Simulation summary

the reaction ScCp3* → ScCp2* + (Cp)* on Sc/Si-terminated ScSi(010) (axes c < a < b) was studied in harmonic transition-state theory on RPBE//rev-vdW-DF2 (remark: only an estimate, as no saddle converged), where its log10 of the backward rate constant in s⁻¹ (300 °C, per site at unit coverages) equals 3.3 and its log10 of the reaction probability per collision from the gas (300 °C) equals -4.2.
a short-circuited Pt(111)/wurtzite AlN(0001)/Pt(111) capacitor (8 cation planes thick, fcc Pt strained to fit the film, abrupt single-domain model, with 2/3 N added for each outermost cation at its top interface, at the top electrode) was studied in PBEsol on r2SCAN+rVV10 geometries (remark: the same calculation in r2SCAN+rVV10 missed its lab check; an electrode reconstructed; includes any change in the interface's bonding), where its change in the electron barrier on polarization switching (pointing away from the electrode minus toward it) equals 0.49 eV.
a wurtzite Al0.67Sc0.33N(0001) film sandwiched between Ti-terminated TiN(111) electrodes under short-circuit conditions (8 cation planes thick, ordered alloy with zigzag chains of the rarer cation, rock-salt TiN strained to fit the film, abrupt single-domain model, with Mo in place of the metal of the electrode's first plane at its top interface, polarized away from the top interface, at the interface that the polarization points away from) was studied in r2SCAN+rVV10 (remark: not checked against measurements; the electrode is strained by up to 5.6%; an electrode reconstructed), where its areal density of contacts from the film's Sc to the electrode's Mo equals 14.5 per nm², its shortest length of contacts from the film's Sc to the electrode's Mo equals 2.71 Å and its mean length of contacts from the film's Sc to the electrode's Mo equals 3.19 Å.
The band of the Si-O stretch of O bonded to Hf and Si (mixed with the bend of OH bonded to Si; 2 modes per cell) at the reacting site before the step O-H* + O-Hf(NEtMe)3* → (O)2Hf(NEtMe)2* + HNEtMe (earlier: Hf(NEtMe)4 binds at O-H and loses NEtMe as HNEtMe) on amorphous SiO2 surface carrying 4.1 × 10¹⁴ OH/cm² (1.5 nm² surface cell) was studied in r2SCAN+rVV10 (remark: not checked against measurements; one small patch, and a learned potential made the glass), where its infrared intensity (per cell, field normal to the surface) equals 260 km/mol.
Within ωB97M-V//r2SCAN+rVV10, the etch reaction PbF2(s) + H(Me2amd)(g) → PbF(Me2amd)(g) + HF(g) (Me2amd = N,N'-dimethylacetamidinate) of bulk PbF2 (space group Fm-3m) (remark: only r2SCAN+rVV10 has a lab check's verdict) is found to have an overall reaction energy per atom removed of 2.62 eV.
an intermediate of the gas-phase ligand exchange Rh(hfac)(CO)2 + BH3 → RhH(CO)2 + BH2OC(CF3)(CHC(CF3)(O)) (singlet, with both the old and the new bonds; hfac: hexafluoroacetylacetonate) was studied in PW6B95-D3(BJ)//ωB97X-D3(BJ) (remark: not checked against measurements), where its enthalpy at 298 K relative to the separated reactants equals -63.9 kJ/mol.
a free-standing (011) film of 8 cation layers cut from polar orthorhombic (Pca21) ZrO2 (polar axis c, 1×2 cell, with 1 × (OH⁻ added on the positive face and H⁺ added on the negative face) per 76 Å² cell) was studied in LDA on r2SCAN+rVV10 geometries (remark: not checked against measurements; includes the effect of the field from its faces' net charge; the bare film is only metastable), where its energy change from the bare film (per pair of charges put on the faces, taking up H2O, negative if favorable) equals -3.124 eV.
A freestanding 1.13-nm-thick (11-20)-oriented thin film of molybdenum phosphide MoP (space group P-6m2, No. 187) (7 atomic planes, ordered array of 5.6 O adatoms per nm² on the upper surface, at 300 K, current flow in the [1-100] direction) was studied in PBEsol on rescaled r2SCAN geometries (remark: not checked against measurements; functionals differ widely on its moments), where its ballistic conductance per width (Fermi level shifted by -0.2 eV) equals 4.57 G₀/nm, its ballistic conductance per width (Fermi level shifted by -0.1 eV) equals 4.11 G₀/nm, its ballistic conductance per width (Fermi level shifted by +0.1 eV) equals 3.84 G₀/nm and its ballistic conductance per width (Fermi level shifted by +0.2 eV) equals 3.63 G₀/nm.
A Na atom occupying an Al lattice site in wurtzite AlN (charge 0, spin 1, about Cs symmetry, nucleus: N with 3 Al at 1.81 to 1.82 Å and 1 Na at 2.15 Å, 3.6 Å from the atom with the most spin) was studied in HSE, where its isotropic ¹⁴N hyperfine coupling a equals 1.17 MHz, its axial ¹⁴N hyperfine coupling b (A∥ = a + 2b) equals 1.50 MHz, its quadrupole coupling eQVzz/h of ¹⁴N equals -0.40 MHz, its field-gradient asymmetry η equals 0.19, its net spin on the atom (in its Voronoi cell) equals 0.062 electrons and its net s spin on the atom (in its PAW sphere) equals 0.002 electrons.
A P atom occupying an O lattice site in rutile SnO2 (space group P42/mnm, No. 136) (μ_tot(q = +4) = 1 μB, μ_tot(q = +3) = 0 μB) was studied in HISS (remark: it has rearranged away from the named sites; one charge is never the lowest (negative U); the same atoms are lower as another defect; an unsure charge correction; from an extrapolated curve; such values missed their lab check), where its relaxation energy (charge +3, from the geometry of charge +4) equals 0.68 eV and its Huang Rhys factor (charge +3, from the geometry of charge +4) equals 16.
An O atom (neighbours Ga at 1.83 Å (which has 4 O), Zn at 2.03 Å (4 O), Zn at 2.03 Å (4 O), Zn at 2.11 Å (5 O)) in a-Ga-Zn-O (cation ratio Ga:Zn = 1:2) (quenched sample no. 3, free of defects, convolved with a 1 eV broadening function, energies calibrated on the observed peak of ZnO) was studied in r2SCAN with half a core hole (remark: not checked against measurements; a learned potential made the glass), where its peak cross-section of the O K-edge absorption (1st of 2 peaks) equals 1.27 Mb and its peak cross-section of the O K-edge absorption (2nd of 2 peaks) equals 0.60 Mb.
A Ba–H defect pair (Ba_Hf–H_i) in monoclinic HfO2 (space group P21/c, No. 14) (μ_tot(q = -2) = 1 μB, μ_tot(q = -3) = 0 μB) was studied in DD-r2SCAN (remark: one charge is never the lowest (negative U); the host also self-traps holes; such values missed their lab check), where its vertical emission energy if radiative (hole capture at charge -3) equals 1.44 eV and its vertical photoionization energy (hole release from charge -2) equals 5.05 eV.
An In atom (with a share of the trapped electrons; neighbours O at 2.16, 2.24, 2.26 and 2.27 Å; nearest metal In at 2.87 Å; 1.71 Å from the defect) at an O vacancy with one H 2.6 Å away (charge -1; as H on metal; the missing O was bonded to 3 In; the metals nearest to the vacant site are In at 1.7 Å, In at 1.8 Å, In at 2.3 Å, In at 3.1 Å and Ga at 3.4 Å) in non-crystalline In–Ga–Zn oxide with [In]:[Ga]:[Zn] = 2:1:1 was studied in LAK on r2SCAN geometries (remark: such values missed their lab check, which had only other elements; a learned potential made the glass; it may ionize in a larger cell; metals trap two of the electrons, and in HSE06 such forms are almost never as stable as charge +1), where its quadrupole coupling C_Q of ¹¹⁵In equals -276 MHz and its field-gradient asymmetry η equals 0.21.
Within r2SCAN on r2SCAN+rVV10 geometries, the reaction Ga-O + H2S → Ga-SH + H-O of one molecule with one Ga-O bond in amorphous Ga2O3 (lowest found in a search over such bonds) (remark: the same calculation in r2SCAN+rVV10 missed its lab check on reaction energies; a learned potential made the glass; the search is unsure in glasses with a metal; the attacked bond doesn't fully break) is found to have a reaction energy (from the free gas and the empty glass, negative if favourable) of -0.64 eV.
the reaction (CH3)2NNH2* → N(CH3)2* + NH2* on Mo(110) precovered with 2.3 (EtCp) per nm² (1.75 nm² cell) was studied in harmonic transition-state theory on rev-vdW-DF2 (remark: this method missed its lab check on clean surfaces' barriers; may be too fast, as any rise to the separated fragments isn't counted), where its log10 of the forward rate constant in s⁻¹ (200 °C) equals 8.8, its log10 of the forward rate constant in s⁻¹ (300 °C) equals 9.4 and its log10 of the forward rate constant in s⁻¹ (400 °C) equals 9.9.
*HN(CH3)2 → *CH3NHCH2 + *H on the Co/Si-terminated CoSi2(110) facet was studied in harmonic transition-state theory on rev-vdW-DF2 (remark: this method missed its lab check on barriers), where its log10 of the forward rate constant in s⁻¹ (200 °C) equals 3.6, its log10 of the forward rate constant in s⁻¹ (300 °C) equals 5.1, its log10 of the forward rate constant in s⁻¹ (400 °C) equals 6.2, its log10 of the backward rate constant in s⁻¹ (300 °C, per site at unit coverages) equals 4.2 and its log10 of the reaction probability per collision from the gas (300 °C) equals -2.0.
Ir(CH2CHCH2)(CO)3 on Ir(111) with 3.1 preadsorbed CH2CHCH2 per nm² (supercell area of 1.61 nm²) was studied in r2SCAN+rVV10//rev-vdW-DF2 (remark: the same calculation in rev-vdW-DF2 missed its lab check on clean surfaces; a bond is so stretched that an adsorbate may be little more than its pieces; a ligand is bound by another atom than usual), where its adsorption energy (negative if bound) equals -3.74 eV.
An H atom (neighbours Zn at 1.62 Å (which has 3 O), Zn at 1.83 Å (4 O); nearest O at 2.60 and 2.64 Å) at interstitial H (charge -1; as H on metal; nearest metals Zn at 1.6 Å, Zn at 1.8 Å, Ga at 2.5 Å, Zn at 3.1 Å and Zn at 3.3 Å) in non-crystalline In–Ga–Zn oxide with [In]:[Ga]:[Zn] = 1:3:6 was studied in HSE06 on r2SCAN geometries (remark: such values missed their lab check, which had only other elements; a learned potential made the glass; usually not the lowest form at this charge), where its quadrupole coupling C_Q of ²H equals 0.048 MHz and its field-gradient asymmetry η equals 0.77.
An O atom (bonded to 1 In and 3 Zn; 2.95 Å from the defect) at interstitial H (charge -1; as H on metal; nearest metals Zn at 1.6 Å, Zn at 1.7 Å, Zn at 2.7 Å, In at 2.9 Å and Zn at 3.2 Å) in a-In-Zn-O (cation ratio In:Zn = 1:3) was studied in r²SCAN (remark: not checked against measurements; a learned potential made the glass; usually not the lowest form at this charge; includes a lasting rearrangement of the glass; without the cell's charged background, about 0.2 eV higher per unit of positive charge; with the core hole its sign may differ), where its initial-state O 1s binding-energy shift (relative to its element's mean in the defect-free film) equals 0.06 eV and its initial-state O 1s binding-energy shift (relative to the same atom without the defect) equals 0.21 eV.
Within rev-vdW-DF2 on r2SCAN+rVV10 geometries, one H2O molecule in amorphous GeO2 (at one cell's lowest site, centred 1.74 Å from the nearest atom of the undisturbed glass, closest contact H to O 1.75 Å) (remark: not checked against measurements; a learned potential made the glass) is found to have a solution energy (from the free gas, negative if bound) of -0.60 eV.
aqueous [VOF(OH)(H2O)3] (octahedral, doublet) was studied in ωB97M-V/SMD//B3LYP-D4 with 12 explicit outer waters (remark: a structure keeps a stray imaginary mode), where its total intrinsic atomic orbital charge on the outer waters equals 0.22 e.
Within transition-state theory on r2SCAN+rVV10, the reaction Si-O + HBr → Si-Br + H-O of one molecule with one Si-O bond in fluorosilicate glass (SiOF) with 7% F (modelled as Si36F8O68) (at one 1.59 Å bond picked as typical, with the attacked Si bonded to 1 F and 3 O, and the leaving O to 2 Si at an angle of 153° to the bond) (remark: not checked against measurements; the glass is a bond-switching model; the attacked bond doesn't fully break; no tunnelling or back reaction) is found to have a log10 of the prefactor in s⁻¹ (including the zero-point term, 900 °C) of 11.8.
Within r2SCAN+rVV10, perovskite BaTiO3 with 1 Sr for Ba and 1 Zr for Ti in 8 formula units (one quasi-random cell, stress-free, space group R3m) (remark: not checked against measurements) is found to have a mean bond length of Zr of 2.084 Å, a shortest bond of Zr of 2.064 Å, an effective coordination number of Zr of 6, a largest displacement of Zr from its ideal site of 0.06 Å and a largest displacement of O from its ideal site of 0.09 Å.
The F-H pair (F off-centre on a vacant Al site and interstitial H) in Al (space group Fm-3m) (108-site supercell, 2.66 Å apart, sharing 1 host neighbour, F beside 3 Al, H beside 4 Al) was studied in RPBE on rescaled r2SCAN geometries (remark: not checked against measurements; may include binding to the vacancy beside F; the interaction reaches far, so further shells and periodic images may matter), where its binding energy (positive if they attract) equals 0.027 eV.